Computed values

Crystal	Symmetry	Functional	Result
Ba2CdTeO6	R-3	r²SCAN	5p-projected electron count per Te site in the occupied bands 1.2; barycentre of the filled part of the Te 5p band referenced to the valence band edge E_v -4.85 eV; 2p-projected electron count per O site in the occupied bands 5.2; barycentre of the filled part of the O 2p band referenced to the valence band edge E_v -1.75 eV
CePd2Ge2	I4/mmm	r²SCAN	unscreened plasma frequency 4.04 eV; rms Fermi velocity ⟨v_F²⟩^(1/2) 4.63 ×10⁵ m/s; interconnect figure of merit ρλ 14.9 ×10⁻¹⁶ Ω m²; minimum plasma frequency 3.59 eV; largest principal plasma frequency 4.81 eV; ρ_0λ along the best axis 10.6 ×10⁻¹⁶ Ω m²
C24H36N2O6	P-1	r2SCAN+rVV10	average net Bader charge per C atom 0.15 e; average net Bader charge per H atom 0.18 e; average net Bader charge per O atom -1.28 e; average net Bader charge per N atom -1.19 e
potassium periodate	I4_1/a	r²SCAN	K/G 1.83; compressional wave velocity 3.48 km/s; transverse sound velocity 1.96 km/s; average elastic wave velocity v_m 2.18 km/s; θ_Debye 252 K; amorphous limit of the lattice thermal conductivity 0.62 W/(m·K)